Simulation summary

Task: estimate the r2SCAN with HSE06 band edges result for a Fe_Ge center in hexagonal germania (remark: a further charge may be stable; this method missed its lab check).
Answer: lowest stable charge -1 e

Task: estimate the r2SCAN with HSE06 band edges result for an In_Zr center in HfZrO4 (HZO) (space group P21) (alloy with ordered site occupancies) (remark: this method missed its lab check).
Answer: lowest stable charge -1 e

Task: estimate the DD-RSH-CAM result for a Ti_i center in diamond cubic silicon (remark: a lower state may be missing; this method missed its lab check).
Answer: lowest stable charge 0.00 e

Task: estimate the DFT-HSE06 result for an As_Mo center in 3R-molybdenum disulphide (space group R3m) (remark: a charge may not be stable; this method missed its lab check).
Answer: lowest stable charge -2 e

Q: What does DFT-HSE06 give for a Pb_Ta center in B-tantala (remark: not checked against measurements)?
A: The lowest stable charge is -3 e.

Q: What does DD-RSH-CAM give for a Ru_i center in 2H-molybdenum diselenide (remark: a lower state may be missing; a charge may not be stable; this method missed its lab check)?
A: The lowest stable charge is -2 e.

Q: What does r2SCAN+rVV10 with HSE06 band edges give for a P_i center in 1T-hafnium disulfide (remark: a lower state may be missing; a further charge may be stable)?
A: The lowest stable charge is -1 e.

Q: What does DD-RSH-CAM give for a Pt_i center in cubic yttria (space group Ia-3) (remark: a further charge may be stable; a lower state may be missing; the carriers may be the host's own; a charge may not be stable; this method missed its lab check)?
A: The lowest stable charge is -3 e.

Q: What does DD-RSH-CAM give for a Ru_i center in alpha-tin monoxide (space group P4/nmm) (remark: a lower state may be missing; this method missed its lab check)?
A: The lowest stable charge is 0.00 e.

Task: estimate the r2SCAN with HSE06 band edges result for a Ru_La center in hexagonal lanthana (remark: a further charge may be stable).
Answer: lowest stable charge -3 e

Task: estimate the r2SCAN+rVV10 with HSE06 band edges result for a Rh_W center in 2H-tungsten diselenide (space group P63/mmc) (remark: a charge may not be stable).
Answer: lowest stable charge -2 e

Task: estimate the DFT-HSE06 result for a Pt_In center in zinc blende indium phosphide (remark: a charge may not be stable).
Answer: lowest stable charge -2 e

Task: estimate the DD-RSH-CAM result for a Ni_i center in GaAl7N8 (space group Cm) (alloy with ordered site occupancies) (remark: a lower state may be missing; a charge may not be stable; this method missed its lab check).
Answer: lowest stable charge -2 e

Task: estimate the DFT-HSE06 result for a Ru_i center in orthorhombic tantalum(V) nitride (remark: a lower state may be missing; a further charge may be stable; this method missed its lab check).
Answer: lowest stable charge 0.00 e

Q: What does DD-RSH-CAM give for an Au_Mg center in MgO (magnesium oxide) (space group Fm-3m) (remark: a further charge may be stable; a charge may not be stable; this method missed its lab check)?
A: The lowest stable charge is -3 e.

Q: What does r2SCAN with HSE06 band edges give for interstitial Ni in ScAl7N8 (space group Cm) (an ordered alloy) (remark: a lower state may be missing; a charge may not be stable)?
A: The lowest stable charge is -2 e.